Ag2 Cd1 S1 Sn1 Te3 [Cm, No. 8], absolute temperature 300 K / r2SCAN+rVV10 / cutoff frequency for 50% of the phonon heat transport in 100 nm grains: 27 cm^-1 / cutoff frequency for 90% of the phonon heat transport in 100 nm grains: 75 cm^-1
CsEr2Ag3Te5 [Cmcm], at 300 K / r2SCAN+rVV10 / cutoff frequency for 50% of the phonon heat transport in 100 nm grains: 24 cm^-1 / cutoff frequency for 90% of the phonon heat transport in 100 nm grains: 64 cm^-1
Mn1 Sn1 Te4 Tl2 [I-42m, No. 121], absolute temperature 300 K / r2SCAN+rVV10 / cutoff frequency for 50% of the phonon heat transport in 100 nm grains: 34 cm^-1 / cutoff frequency for 90% of the phonon heat transport in 100 nm grains: 174 cm^-1
F6 Li2 Ru1 [P4₂/mnm, No. 136], absolute temperature 300 K / DFT (r2SCAN) / cutoff frequency for 50% of the phonon heat transport in 100 nm grains: 78 cm^-1 / cutoff frequency for 90% of the phonon heat transport in 100 nm grains: 243 cm^-1
Br4 Os1 Y4 [C2/c, No. 15], absolute temperature 600 K / r2SCAN+rVV10 / cutoff frequency for 50% of the phonon heat transport in 100 nm grains: 37 cm^-1 / cutoff frequency for 90% of the phonon heat transport in 100 nm grains: 111 cm^-1
Li₃VO₄·6H₂O [R3, No. 146], absolute temperature 300 K / DFT (r2SCAN) / cutoff frequency for 50% of the phonon heat transport in 100 nm grains: 56 cm^-1 / cutoff frequency for 90% of the phonon heat transport in 100 nm grains: 177 cm^-1
Ir1 Mn1 O6 Sr1 [P312, No. 149], absolute temperature 300 K / r2SCAN+U / cutoff frequency for 50% of the phonon heat transport in 100 nm grains: 77 cm^-1 / cutoff frequency for 90% of the phonon heat transport in 100 nm grains: 204 cm^-1
Ba1 Mn1 O2 Se1 [Cmcm, No. 63], absolute temperature 300 K / DFT (r2SCAN) / cutoff frequency for 50% of the phonon heat transport in 100 nm grains: 92 cm^-1 / cutoff frequency for 90% of the phonon heat transport in 100 nm grains: 315 cm^-1
Mg2Ga2Se2S3 [P-3m1], at 300 K / r2SCAN+rVV10 / cutoff frequency for 50% of the phonon heat transport in 100 nm grains: 77 cm^-1 / cutoff frequency for 90% of the phonon heat transport in 100 nm grains: 152 cm^-1
C2 Ca1 O6 V1 [R-3, No. 148], absolute temperature 600 K / r2SCAN+U / cutoff frequency for 50% of the phonon heat transport in 100 nm grains: 96 cm^-1 / cutoff frequency for 90% of the phonon heat transport in 100 nm grains: 230 cm^-1
Al2 Ba1 S6 Si1 [P1, No. 1], absolute temperature 300 K / DFT (r2SCAN) / cutoff frequency for 50% of the phonon heat transport in 100 nm grains: 67 cm^-1 / cutoff frequency for 90% of the phonon heat transport in 100 nm grains: 251 cm^-1
Mg2Co3O8 [P-1], at 600 K / r2SCAN+U / cutoff frequency for 50% of the phonon heat transport in 100 nm grains: 124 cm^-1 / cutoff frequency for 90% of the phonon heat transport in 100 nm grains: 268 cm^-1
Ba2CaCu2ZnO6 [P4/mmm], at 300 K / DFT (r2SCAN) / cutoff frequency for 50% of the phonon heat transport in 100 nm grains: 100 cm^-1 / cutoff frequency for 90% of the phonon heat transport in 100 nm grains: 322 cm^-1
bismoclite (BiOCl), absolute temperature 600 K / r2SCAN+rVV10 / cutoff frequency for 50% of the phonon heat transport in 100 nm grains: 68 cm^-1 / cutoff frequency for 90% of the phonon heat transport in 100 nm grains: 366 cm^-1
Mg7 Ni1 O16 Si4 [P-1, No. 2], absolute temperature 600 K / r2SCAN+U / cutoff frequency for 50% of the phonon heat transport in 100 nm grains: 123 cm^-1 / cutoff frequency for 90% of the phonon heat transport in 100 nm grains: 330 cm^-1
GdCuO2 [P63/mmc], at 300 K / DFT (r2SCAN) / cutoff frequency for 50% of the phonon heat transport in 100 nm grains: 62 cm^-1 / cutoff frequency for 90% of the phonon heat transport in 100 nm grains: 154 cm^-1
Sr4FeNbO8 [Cmmm], at 300 K / r2SCAN+U / cutoff frequency for 50% of the phonon heat transport in 100 nm grains: 163 cm^-1 / cutoff frequency for 90% of the phonon heat transport in 100 nm grains: 383 cm^-1
Al2 Se4 Zn1 [I-4, No. 82], absolute temperature 300 K / DFT (r2SCAN) / cutoff frequency for 50% of the phonon heat transport in 100 nm grains: 54 cm^-1 / cutoff frequency for 90% of the phonon heat transport in 100 nm grains: 112 cm^-1
Ba5 O2 P2 [Ima2, No. 46], absolute temperature 300 K / r2SCAN+rVV10 / cutoff frequency for 50% of the phonon heat transport in 100 nm grains: 45 cm^-1 / cutoff frequency for 90% of the phonon heat transport in 100 nm grains: 304 cm^-1
S3 Se1 Sn3 [P2₁/m, No. 11], absolute temperature 300 K / r2SCAN+rVV10 / cutoff frequency for 50% of the phonon heat transport in 100 nm grains: 47 cm^-1 / cutoff frequency for 90% of the phonon heat transport in 100 nm grains: 152 cm^-1
Al1 Bi1 Ca2 O6 [P2₁/c, No. 14], absolute temperature 300 K / DFT (r2SCAN) / cutoff frequency for 50% of the phonon heat transport in 100 nm grains: 83 cm^-1 / cutoff frequency for 90% of the phonon heat transport in 100 nm grains: 269 cm^-1
perovskite SmMnO₃, absolute temperature 300 K / r2SCAN+U / cutoff frequency for 50% of the phonon heat transport in 100 nm grains: 81 cm^-1 / cutoff frequency for 90% of the phonon heat transport in 100 nm grains: 384 cm^-1
O8 S2 Sr1 Zn1 [R-3, No. 148], absolute temperature 300 K / DFT (r2SCAN) / cutoff frequency for 50% of the phonon heat transport in 100 nm grains: 74 cm^-1 / cutoff frequency for 90% of the phonon heat transport in 100 nm grains: 189 cm^-1
CuGa2AsS2 [I-4m2], at 600 K / DFT (r2SCAN) / cutoff frequency for 50% of the phonon heat transport in 100 nm grains: 56 cm^-1 / cutoff frequency for 90% of the phonon heat transport in 100 nm grains: 123 cm^-1